Computed values

When rhombohedral W₁₃Mo₃S₃₁ (R3m) is calculated with hybrid DFT (HSE06), the theoretical E_g is 0.96 eV.
We ran DFT (r2SCAN) on a (110) slab of tetragonal CsBa₂Sr₂Ca₂H₅S₄ (I4/mmm) and found that its specific surface energy is 0.42 J m⁻².